{"compound": "YMnFeGe2", "system": "(100) surface slab, t ≈ 8 Å, outermost Mn atoms replaced with Cu", "method": "HSE06 hybrid DFT", "remark": "doubtful", "workfunction [eV]": 4.06}
{"compound": "Cs2AgCl7", "space_group": "C2/m, No. 12", "system": "neutral Cl vacancy (4-fold site), 30-atom supercell", "method": "r2SCAN meta-GGA", "average outward breathing displacement of the defect's nearest neighbours [Å]": 1.068, "maximum change in position of a host atom [Å]": 1.105}
{"compound": "ZrRhZnIn", "space_group": "F-43m", "system": "(110) surface, 9.1 Å film", "method": "r2SCAN meta-GGA", "workfunction [eV]": 4.17}
{"compound": "BaSrAg2Zn2", "space_group": "P-3m1, No. 164", "method": "r2SCAN meta-GGA", "average volume per atom [Å³ per atom]": 27.5}
{"compound": "Y3Au5", "space_group": "P-62m, No. 189", "system": "(10-10)-oriented surface, d_slab = 6.3 Å", "method": "r²SCAN+SOC", "remark": "doubtful: it includes the strain energy of another functional's geometry", "E_surf [J/m2]": 1.31}
{"compound": "Ca2ScPt7P3", "space_group": "I-4m2, No. 119", "system": "neutral Sc on the Pt site (site 2 of 4), 26-atom supercell", "method": "DFT (PBEsol)", "density of electronic states g(E) within roughly 0.4 eV on either side of the Fermi level [states/eV per atom]": 0.351}
{"compound": "SnPb2O4", "space_group": "P1, No. 1", "method": "rev-vdW-DF2", "hole effective mass (harmonic mean over directions) [m₀]": 1.526, "ΔH_mix relative to Sn3O4 (P21/c) and Pb3O4 (P21/c) [meV/atom]": -49.34}
{"compound": "Rb2PtAs2", "space_group": "C2/c", "system": "neutral Li interstitial, 30-atom cell, from the pure elements", "method": "PET-OMat-S (machine-learned potential)", "E_form [eV]": -0.25}
{"compound": "MnPd8", "space_group": "I4/mmm", "method": "PBEsol+DMFT", "largest persistent d-electron local moment in the paramagnet [μB]": 4.132, "maximum equal-time d-shell moment [μB]": 4.207}
{"compound": "TaW2S6", "space_group": "Cm, No. 8", "system": "neutral S vacancy (site 4 of 6), 27-atom supercell", "method": "HSE06+D3(BJ)", "density of electronic states g(E) within roughly 0.4 eV on either side of the Fermi level [states/eV per atom]": 0.243}
{"compound": "α-AgVO3", "space_group": "C2/c, No. 15", "method": "rMS-RPBEl", "calculated energy band gap [eV]": 1.87}
{"compound": "ScAlGe", "space_group": "P4/nmm, No. 129", "system": "(1 0 0)-oriented surface, d_slab = 15.4 Å", "method": "DFT-LDA", "remark": "doubtful: it includes the strain energy of another functional's geometry", "E_surf [J/m2]": 1.41}
{"compound": "TaNbVC2", "space_group": "R3m, No. 160", "system": "Si substitutional on C (next to 3 Ta and 3 V), on 1 of 14 sublattice sites", "method": "HSE06 hybrid DFT", "density of electronic states g(E) within roughly 0.4 eV on either side of the Fermi level [states/eV per atom]": 0.282}
{"compound": "Bi2Al4O9", "space_group": "Pbam", "system": "Zn substituting for Bi, 1 in 4", "method": "DD-r²SCANH", "calculated largest energy gap near the Fermi level [eV]": 4.299, "calculated E_gap (HOMO-LUMO) [eV]": 0.844, "net spin magnetization integrated over the cell [μB]": 1, "highest spin moment of any atom [μB]": 0.166}
{"compound": "LaYSc6", "space_group": "P-6m2", "system": "neutral Sc vacancy (site 2 of 2), 24-atom cell, from the pure elements", "method": "DFT (PBEsol)", "E_form [eV]": 1.49}
{"compound": "Pd3Pb2Te2", "space_group": "Pmmn, No. 59", "system": "neutral Pd vacancy (10-fold site), 28-atom supercell", "method": "HSE06 hybrid DFT", "density of electronic states g(E) within roughly 0.4 eV on either side of the Fermi level [states/eV per atom]": 0.248}
{"compound": "Mg4PtCu", "space_group": "I422, No. 97", "method": "DFT (PBEsol)", "density of electronic states g(E) within roughly 0.4 eV on either side of the Fermi level [states/eV per atom]": 0.397}
{"compound": "ZnHg2BiI3", "space_group": "Pm", "method": "DFT (PBEsol)", "average volume per atom [Å³ per atom]": 39.6}
{"compound": "Sr3PdSn3Bi2", "space_group": "P31m", "system": "neutral Sn-on-Bi antisite, 27-atom cell", "method": "PBEsol+DMFT", "largest persistent d-electron local moment in the paramagnet [μB]": 0.014, "maximum equal-time d-shell moment [μB]": 0.627}
{"compound": "Ti2TaNb8", "space_group": "C2/m", "system": "(110) surface, 8.6 Å film", "method": "HSE06 hybrid DFT", "workfunction [eV]": 3.73}
{"compound": "MnBi2Se4", "space_group": "I41/amd, No. 141", "system": "neutral Se on the Bi site, pure-element reservoirs, 28-atom supercell", "method": "PET-OMat-S (machine-learned potential)", "E_form [eV]": 2.14}
{"compound": "TiTaRu2", "space_group": "Cmmm, No. 65", "method": "r²SCAN+D3(BJ)", "density of electronic states g(E) within roughly 0.4 eV on either side of the Fermi level [states/eV per atom]": 0.886}
{"compound": "Hf3Zr2S2Se8", "space_group": "Cm, No. 8", "method": "rVV10", "enthalpy of formation [eV per atom]": -1.37}
{"compound": "CaHf2Ir2", "space_group": "I4/mmm, No. 139", "system": "(1 0 0)-oriented surface, d_slab = 4.4 Å", "method": "DFT (PBEsol)", "E_surf [J/m2]": 1.59}